Computed values

Formula & Space group & Method & Result \\
\hline
HfMo5 & Cmmm & PET-OMat-S (machine-learned potential) & Voigt–Reuss–Hill shear modulus 87.96 GPa; E$_{VRH}$ 232.4 GPa; Hill-averaged Poisson ratio 0.321; speed of sound (longitudinal, polycrystalline) 5.497 km/s; transverse acoustic velocity v$_T$ in polycrystalline form 2.822 km/s; elastic Debye temperature θ$_D$ 369.7 K \\
InGaTe$_2$ & #156 & rev-vdW-DF2 & Voigt–Reuss–Hill shear modulus 13.88 GPa; E$_{VRH}$ 34.59 GPa; elastic stiffness constant C$_{11}$ 55.43 GPa; elastic stiffness constant C$_{12}$ 16.83 GPa; elastic stiffness constant C$_{13}$ 11.21 GPa; elastic stiffness constant C$_{33}$ 28.01 GPa \\
Hf$_2$NbMo$_3$ & #166 & PET-MAD-S 1.6 (machine-learned potential) & Voigt–Reuss–Hill shear modulus 62.06 GPa; E$_{VRH}$ 165.9 GPa; elastic stiffness constant C$_{11}$ 255.6 GPa; elastic stiffness constant C$_{12}$ 139.0 GPa; elastic stiffness constant C$_{13}$ 110.0 GPa; elastic stiffness constant C$_{33}$ 297.5 GPa \\
Pd$_7$Cd & #225 & PBEsol & Voigt–Reuss–Hill shear modulus 56.27 GPa; E$_{VRH}$ 153.4 GPa; elastic stiffness constant C$_{11}$ 230.6 GPa; elastic stiffness constant C$_{12}$ 163.8 GPa; elastic stiffness constant C$_{44}$ 79.80 GPa; Hill-averaged Poisson ratio 0.363 \\
Cd$_2$Zn$_2$Se$_3$Te & #156 & PBEsol & Voigt–Reuss–Hill shear modulus 18.05 GPa; E$_{VRH}$ 48.62 GPa; elastic stiffness constant C$_{11}$ 74.38 GPa; elastic stiffness constant C$_{12}$ 41.21 GPa; elastic stiffness constant C$_{13}$ 36.53 GPa; elastic stiffness constant C$_{33}$ 101.1 GPa \\
Nb$_5$Cu$_2$ & #139 & PET-OMat-S (machine-learned potential) & Voigt–Reuss–Hill shear modulus 23.68 GPa; E$_{VRH}$ 67.70 GPa; elastic stiffness constant C$_{11}$ 202.0 GPa; elastic stiffness constant C$_{12}$ 146.3 GPa; elastic stiffness constant C$_{13}$ 123.8 GPa; elastic stiffness constant C$_{33}$ 251.0 GPa \\
Ba$_2$Mg$_2$Sb$_3$ & #12 & PET-OMat-S (machine-learned potential) & Voigt–Reuss–Hill shear modulus 19.76 GPa; E$_{VRH}$ 49.26 GPa; Hill-averaged Poisson ratio 0.246; speed of sound (longitudinal, polycrystalline) 3.552 km/s; transverse acoustic velocity v$_T$ in polycrystalline form 2.061 km/s; elastic Debye temperature θ$_D$ 207.9 K \\
La$_2$InTe & #74 & MACE-MPA-0 (machine-learned potential) & Voigt–Reuss–Hill shear modulus 15.20 GPa; E$_{VRH}$ 40.46 GPa; highest phonon frequency at q = 0 for the cell used in the calculation 118.5 cm⁻¹; ΔE vs. R$\bar{3}$m order 8.752 meV/atom; Hill-averaged Poisson ratio 0.331; speed of sound (longitudinal, polycrystalline) 3.128 km/s \\
In$_3$Al$_2$N$_2$Sb$_3$ & #160 & MACE-MPA-0 (machine-learned potential) & Voigt–Reuss–Hill shear modulus 15.94 GPa; E$_{VRH}$ 43.69 GPa; elastic stiffness constant C$_{11}$ 72.57 GPa; elastic stiffness constant C$_{12}$ 42.82 GPa; elastic stiffness constant C$_{13}$ 45.69 GPa; elastic stiffness constant C$_{33}$ 100.2 GPa \\
Mg$_2$SiSe$_4$ & #227 & PBEsol & Voigt–Reuss–Hill shear modulus 29.60 GPa; E$_{VRH}$ 76.99 GPa; elastic stiffness constant C$_{11}$ 94.52 GPa; elastic stiffness constant C$_{12}$ 49.32 GPa; elastic stiffness constant C$_{44}$ 35.45 GPa; Hill-averaged Poisson ratio 0.301 \\
UNi2P2O10 & P-1 & PET-OMat-S (machine-learned potential) & Voigt–Reuss–Hill shear modulus 48.75 GPa; E$_{VRH}$ 124.9 GPa; Hill-averaged Poisson ratio 0.281; speed of sound (longitudinal, polycrystalline) 5.674 km/s; transverse acoustic velocity v$_T$ in polycrystalline form 3.130 km/s; elastic Debye temperature θ$_D$ 443.4 K \\
Nb$_2$W$_3$Sn & #65 & PET-OMat-S (machine-learned potential) & Voigt–Reuss–Hill shear modulus 62.87 GPa; E$_{VRH}$ 171.3 GPa; Hill-averaged Poisson ratio 0.362; speed of sound (longitudinal, polycrystalline) 4.647 km/s; transverse acoustic velocity v$_T$ in polycrystalline form 2.158 km/s; elastic Debye temperature θ$_D$ 278.4 K \\